DFT results

DFT-r2SCAN predicts that triclinic Bi₇Ta₃O₁₈ (bismuth tantalum oxide) (space group P1) has a first-neighbor distance r(Ta–O) of 1.87 angstrom and a first-neighbor distance r(Bi–O) of 2.05 angstrom. DFT-r2SCAN predicts that TaNb4 (space group I4/m) has a Nb–Nb nearest-neighbor distance of 2.83 angstrom and a first-neighbor distance r(Ta–Nb) of 2.88 angstrom. DFT-r2SCAN predicts that scheelite-type LuVO₄ has a first-neighbor distance r(V–O) of 1.72 angstrom and a first-neighbor distance r(Lu–O) of 2.30 angstrom. r2SCAN+rVV10 gives tetragonal Ca₄Bi₂O (calcium bismuth oxide) (space group I4/mmm) a first-neighbor distance r(Ca–O) of 2.36 angstrom and a first-neighbor distance r(Ca–Bi) of 3.22 angstrom. r2SCAN+rVV10 gives rhombohedral Ag₃PuBr₈ (silver plutonium bromide) (space group R3̄m) a first-neighbor distance r(Ag–Br) of 2.69 angstrom and a first-neighbor distance r(Pu–Br) of 2.78 angstrom. DFT-r2SCAN gives TiMn2Pt (space group P4/mmm) a first-neighbor distance r(Mn–Pt) of 2.73 angstrom and a first-neighbor distance r(Ti–Mn) of 2.73 angstrom. DFT-r2SCAN predicts that Ta3SiC2 (space group P63/mmc) has a first-neighbor distance r(Ta–C) of 2.19 angstrom and a first-neighbor distance r(Ta–Si) of 2.66 angstrom. r2SCAN+rVV10 predicts that orthorhombic Sr-Zn-Ga compound Sr₃ZnGa (space group Cmcm) has a first-neighbor distance r(Sr–Ga) of 3.29 angstrom and a first-neighbor distance r(Sr–Zn) of 3.31 angstrom. r2SCAN+U gives Mg5Ni3O8 (space group R-3m) a first-neighbor distance r(Mg–O) of 2.09 angstrom and a first-neighbor distance r(Ni–O) of 2.10 angstrom. DFT-r2SCAN predicts that triclinic BiTaO₄ (bismuth tantalum oxide) (space group P1̄) has a first-neighbor distance r(Ta–O) of 1.88 angstrom and a first-neighbor distance r(Bi–O) of 2.17 angstrom. r2SCAN+U predicts that BiFeO4 (space group I41md) has a first-neighbor distance r(Fe–O) of 2.00 angstrom and a first-neighbor distance r(Bi–O) of 2.09 angstrom. DFT-r2SCAN gives cubic Mn₂₃C₆ (manganese carbide) (space group Fm3̄m) a first-neighbor distance r(Mn–C) of 2.05 angstrom and a Mn–Mn nearest-neighbor distance of 2.45 angstrom. r2SCAN+rVV10 gives trigonal Na₁₄Mg₂Te₉ (sodium magnesium telluride) (space group P3̄) a first-neighbor distance r(Mg–Te) of 2.82 angstrom and a first-neighbor distance r(Na–Te) of 3.08 angstrom. r2SCAN+rVV10 gives tetragonal ordered Mg₀.₂₅Hg₀.₂₅Cd₀.₅Se (space group I4̄2m) a first-neighbor distance r(Mg–Se) of 2.56 angstrom, a first-neighbor distance r(Cd–Se) of 2.64 angstrom and a first-neighbor distance r(Hg–Se) of 2.67 angstrom. DFT-r2SCAN predicts that monoclinic IrV₃O₉ (iridium vanadium oxide) (space group C2/c) has a first-neighbor distance r(V–O) of 1.67 angstrom and a first-neighbor distance r(Ir–O) of 1.97 angstrom. DFT-r2SCAN predicts that orthorhombic Na₄Ag₂BiP (sodium silver bismuth phosphide) (space group Amm2) has a first-neighbor distance r(Ag–P) of 2.45 angstrom, a first-neighbor distance r(Ag–Bi) of 2.78 angstrom, a Na–Na nearest-neighbor distance of 3.09 angstrom and a first-neighbor distance r(Na–P) of 3.09 angstrom.